According to a mean-field microkinetic model on optB88-vdW//rev-vdW-DF2 (worse than guessing on published processes), thermal ALD of Ru on Ru(0001) from RuO4, then HCHO (doses: 10 Pa for 2 s then 100 Pa for 10 s, with 5 s purges) (remark: this model missed its lab check) has an ALD window lower temperature limit, 50–400 °C scan of 125 °C and a highest temperature of the ALD window, scanned from 50 to 400 °C of 400 °C.